Task: estimate the DD-PBE0 on HSE06 geometries result for a Cr substitutional on Ga in zinc-blende gallium arsenide (charge -1, spin 2, about Cs symmetry, nucleus: As with 3 Ga at 2.41 to 2.44 Å and 1 Cr at 2.48 Å, 2.48 Å from the atom with the most spin).
Answer: arsenic-75 quadrupolar coupling constant CQ -73.7 MHz and spin density integrated over the atom's Voronoi cell -0.050 electrons